Compound  Space group  Method  Near-Fermi-level density of states (DOS, window half-width ≈ 0.4 eV) [states/eV per atom]
ordered Zr0.5Ti0.5Si2  C2/m, #12  DFT-r2SCAN  0.278